Formula & Space group & Case & Method & Remark & Result \\
\hline
Ba$_{4}$As$_{2}$S & I$\bar{4}$2d, #122 & free carriers (electrons) & HSE06 + SOC & - & Seebeck coefficient at 900 K (doping 1e+18 per cm³) -647 μV/K; Seebeck coefficient at 900 K (doping 1e+19 per cm³) -450 μV/K; Seebeck coefficient at 900 K (doping 1e+20 per cm³) -258 μV/K; Seebeck coefficient at 900 K (doping 1e+21 per cm³) -103 μV/K \\
NaBrO3 & P213 & electrons & HSE06 + SOC & - & Seebeck coefficient at 900 K (doping 1e+18 per cm³) -842 μV/K; Seebeck coefficient at 900 K (doping 1e+19 per cm³) -644 μV/K; Seebeck coefficient at 900 K (doping 1e+20 per cm³) -445 μV/K; Seebeck coefficient at 900 K (doping 1e+21 per cm³) -247 μV/K \\
LaF3 & Pmmn & electrons & HSE06 + SOC & - & Seebeck coefficient at 900 K (doping 1e+18 per cm³) -785 μV/K; Seebeck coefficient at 900 K (doping 1e+19 per cm³) -587 μV/K; Seebeck coefficient at 900 K (doping 1e+20 per cm³) -390 μV/K; Seebeck coefficient at 900 K (doping 1e+21 per cm³) -205 μV/K \\
CuAu-ordered CuAlS$_{2}$ & - & holes & r²SCAN + SOC & - & Seebeck coefficient at 900 K (doping 1e+18 per cm³) 786 μV/K; Seebeck coefficient at 900 K (doping 1e+19 per cm³) 588 μV/K; Seebeck coefficient at 900 K (doping 1e+20 per cm³) 392 μV/K; Seebeck coefficient at 900 K (doping 1e+21 per cm³) 213 μV/K \\
DyMoB4 & Pbam & electrons & r²SCAN + SOC & The undoped crystal's own electrons and holes change the coefficient by 10 μV/K or more up to 10¹⁸ per cm³ at 300 K, up to 10²⁰ at 600 K and up to 10²⁰ at 900 K, and the second set's often at heavier doping and lower temperature too. Those values hang on the gap, and on giving electrons and holes the same relaxation time. r2SCAN usually makes a gap too narrow. In the DFT code and without spin-orbit coupling, HSE06 gives these bands a gap of 0.49 eV & Seebeck coefficient at 900 K (doping 1e+18 per cm³) -15 μV/K; Seebeck coefficient at 900 K (doping 1e+19 per cm³) -38 μV/K; Seebeck coefficient at 900 K (doping 1e+20 per cm³) -196 μV/K; Seebeck coefficient at 900 K (doping 1e+21 per cm³) -162 μV/K \\
Nb2SbO7F & Cmmm & holes & HSE06 + SOC & - & Seebeck coefficient at 900 K (doping 1e+18 per cm³) 796 μV/K; Seebeck coefficient at 900 K (doping 1e+19 per cm³) 598 μV/K; Seebeck coefficient at 900 K (doping 1e+20 per cm³) 400 μV/K; Seebeck coefficient at 900 K (doping 1e+21 per cm³) 204 μV/K \\
ZrTi$_{2}$Ni$_{2}$Pd$_{2}$As$_{4}$ & Pm, #6 & free carriers (electrons) & r²SCAN + SOC & The undoped crystal's own electrons and holes change the coefficient by 10 μV/K or more up to 10²¹ per cm³ at 300 K, up to 10²¹ at 600 K and up to 10²¹ at 900 K, and the second set's often at heavier doping and lower temperature too. Those values, of which some even have their sign reversed, hang on the overlap, and on giving electrons and holes the same relaxation time. r2SCAN can close a real gap. HSE06 gives these bands no gap & Seebeck coefficient at 900 K (doping 1e+18 per cm³) 3 μV/K; Seebeck coefficient at 900 K (doping 1e+19 per cm³) 2 μV/K; Seebeck coefficient at 900 K (doping 1e+20 per cm³) -1 μV/K; Seebeck coefficient at 900 K (doping 1e+21 per cm³) -31 μV/K \\
1T-HfTe$_{2}$ & - & free carriers (electrons) & r²SCAN + SOC & The undoped crystal's own electrons and holes change the coefficient by 10 μV/K or more up to 10²¹ per cm³ at 300 K, up to 10²¹ at 600 K and up to 10²¹ at 900 K, and the second set's often at heavier doping and lower temperature too. Those values hang on the overlap, and on giving electrons and holes the same relaxation time. r2SCAN can close a real gap. HSE06 gives these bands no gap & Seebeck coefficient at 900 K (doping 1e+18 per cm³) -43 μV/K; Seebeck coefficient at 900 K (doping 1e+19 per cm³) -44 μV/K; Seebeck coefficient at 900 K (doping 1e+20 per cm³) -49 μV/K; Seebeck coefficient at 900 K (doping 1e+21 per cm³) -67 μV/K \\
Ba$_{2}$OTe & P4/nmm, #129 & free carriers (electrons) & r²SCAN + SOC & - & Seebeck coefficient at 900 K (doping 1e+18 per cm³) -532 μV/K; Seebeck coefficient at 900 K (doping 1e+19 per cm³) -335 μV/K; Seebeck coefficient at 900 K (doping 1e+20 per cm³) -153 μV/K \\
barium zirconium sulfide (Ba$_{4}$Zr$_{3}$S$_{10}$) & I4/mmm, #139 & free carriers (electrons) & HSE06 + SOC & - & Seebeck coefficient at 900 K (doping 1e+18 per cm³) -543 μV/K; Seebeck coefficient at 900 K (doping 1e+19 per cm³) -349 μV/K; Seebeck coefficient at 900 K (doping 1e+20 per cm³) -160 μV/K \\
molybdenum sulfide (MoS$_{2}$) & P$\bar{6}$m2, #187 & free carriers (electrons) & r²SCAN + SOC & - & Seebeck coefficient at 900 K (doping 1e+18 per cm³) -763 μV/K; Seebeck coefficient at 900 K (doping 1e+19 per cm³) -571 μV/K; Seebeck coefficient at 900 K (doping 1e+20 per cm³) -374 μV/K; Seebeck coefficient at 900 K (doping 1e+21 per cm³) -187 μV/K \\
GeB$_{3}$ & Imma, #74 & holes & r²SCAN + SOC & - & Seebeck coefficient at 900 K (doping 1e+18 per cm³) 785 μV/K; Seebeck coefficient at 900 K (doping 1e+19 per cm³) 586 μV/K; Seebeck coefficient at 900 K (doping 1e+20 per cm³) 389 μV/K; Seebeck coefficient at 900 K (doping 1e+21 per cm³) 195 μV/K \\
titanium tin oxide (TiSn$_{2}$O$_{6}$) & P4$_{2}$/mnm, #136 & holes & r²SCAN + SOC & - & Seebeck coefficient at 900 K (doping 1e+18 per cm³) 700 μV/K; Seebeck coefficient at 900 K (doping 1e+19 per cm³) 502 μV/K; Seebeck coefficient at 900 K (doping 1e+20 per cm³) 306 μV/K; Seebeck coefficient at 900 K (doping 1e+21 per cm³) 134 μV/K \\
Zn$_{2}$P$_{2}$S$_{6}$ & C2/m, #12 & free carriers (electrons) & r²SCAN + SOC & - & Seebeck coefficient at 900 K (doping 1e+18 per cm³) -632 μV/K; Seebeck coefficient at 900 K (doping 1e+19 per cm³) -438 μV/K; Seebeck coefficient at 900 K (doping 1e+20 per cm³) -272 μV/K; Seebeck coefficient at 900 K (doping 1e+21 per cm³) -162 μV/K \\
AgF & Pm-3m & electrons & r²SCAN + SOC & The undoped crystal's own electrons and holes change the coefficient by 10 μV/K or more up to 10¹⁹ per cm³ at 300 K, up to 10²⁰ at 600 K and up to 10²⁰ at 900 K, and the second set's often at heavier doping and lower temperature too. Those values hang on the overlap, and on giving electrons and holes the same relaxation time. r2SCAN can close a real gap. HSE06 gives these bands a gap of 1.18 eV & Seebeck coefficient at 900 K (doping 1e+18 per cm³) -40 μV/K; Seebeck coefficient at 900 K (doping 1e+19 per cm³) -41 μV/K; Seebeck coefficient at 900 K (doping 1e+20 per cm³) -53 μV/K \\
MgB12C2 & Imma & holes & r²SCAN + SOC & - & Seebeck coefficient at 900 K (doping 1e+18 per cm³) 752 μV/K; Seebeck coefficient at 900 K (doping 1e+19 per cm³) 554 μV/K; Seebeck coefficient at 900 K (doping 1e+20 per cm³) 361 μV/K; Seebeck coefficient at 900 K (doping 1e+21 per cm³) 195 μV/K \\